Calculated properties

When the reaction RuH2* → RuH* + H* on Al-terminated RuAl(100) is calculated with RPBE//rev-vdW-DF2 (remark: this method puts whole depositions too far uphill), the ΔEr (each adsorbed species calculated separately) is 0.78 eV. When a substitutional selenium dopant (SeSi) in Si (elemental silicon) (charge state +1, 1 unpaired electron, free-carrier scattering neglected) is calculated with HSE06 (partly with r2SCAN force constants) + T-matrix and Boltzmann transport (remark: the same calculation in r2SCAN missed its lab check on dopants that give free carriers; leaves out scattering by the defect's spin or reorientation; from a small supercell, whose images affect the defect strongly), the number density of defects degrading the 300 K lattice thermal conductivity by 10% is 3.6e+18 cm⁻³ and the number density of defects degrading the 300 K lattice thermal conductivity by 50% is 6.9e+19 cm⁻³.